Simulation summary

Q: What does GGA-PBE give for the neutral oxygen vacancy (next to 1 Ga and 1 Ta) in Ba2 Ga1 O6 Ta1 (space group No. 123) (30-atom host supercell, chemical potentials taken from the elemental phases) (remark: doubtful: it includes the strain energy of another functional's geometry)?
A: The defect formation energy is 5.39 eV.

Q: What does DFT-LDA give for the neutral phosphorus vacancy (next to 1 Al and 3 Ga) in Al1 Ga1 N1 P1 (space group No. 156) ((0001) biaxial strain ε = -1% (indexed on the ordered crystal's axes), 32 atoms per cell, elemental reference states) (remark: doubtful)?
A: The defect formation energy is 1.18 eV.

Task: estimate the r²SCAN result for the neutral oxygen vacancy in Cs1 I1 O3 (space group No. 160) (35-atom host supercell, chemical potentials taken from the elemental phases).
Answer: defect formation energy 1.82 eV

Q: What does r²SCAN give for neutral carbon at an interstitial site in fcc Li (36-atom host supercell, chemical potentials taken from the elemental phases)?
A: The defect formation energy is 1.70 eV.

Task: estimate the PET-OMat-S (machine-learned potential) result for the neutral silicon vacancy in C1 Ge1 Si1 Sn1 (space group No. 160) (28-atom host supercell, chemical potentials taken from the elemental phases).
Answer: defect formation energy 2.40 eV

Task: estimate the GGA-PBE result for the neutral niobium vacancy in C1 Hf1 N1 Nb1 (space group No. 160) (28-atom host supercell, chemical potentials taken from the elemental phases) (remark: doubtful: it includes the strain energy of another functional's geometry).
Answer: defect formation energy 3.15 eV

Task: estimate the SevenNet-l3i5 (machine-learned potential) result for neutral antisite tungsten on the niobium sublattice in Nb1 Si4 W1 (space group No. 12) (36-atom host supercell, chemical potentials taken from the elemental phases).
Answer: defect formation energy 0.65 eV

Q: What does SevenNet-l3i5 (machine-learned potential) give for neutral antisite arsenic on the indium sublattice (site 4 of 6) in As7 Ga2 In6 P1 (space group No. 6) (32-atom host supercell, chemical potentials taken from the elemental phases)?
A: The defect formation energy is 1.31 eV.